Computed values

| formula | case | method | remark | result |
|---|---|---|---|---|
| GaN | Mg on the Ga site adjacent to Mn on the Ga site, charge +1, spin 1, about Cs symmetry, nucleus: Ga with 4 N at 1.93 to 2.02 Å, 3.2 Å from the atom with the most spin, mean of 2 alike | PBEsol on HSE06 geometries | - | quadrupole coupling eQVzz/h of ⁶⁹Ga 25.9 MHz; net spin on the atom (in its Voronoi cell) 0.012 electrons |
| monoclinic Ga2O3 | Hf on the Ga site adjacent to Zn on the Ga site, charge +1, spin 1/2, on the Ga site with 4 O at a mean 1.84 Å and the Ga site with 6 O at a mean 2.00 Å, about C1 symmetry, nucleus: Ga with 4 O at 1.82 to 1.87 Å, 3.19 Å from the atom with the most spin | HSE06 | the sign means little, as η is near 1 | quadrupole coupling eQVzz/h of ⁶⁹Ga 19.4 MHz; field-gradient asymmetry η 0.91 |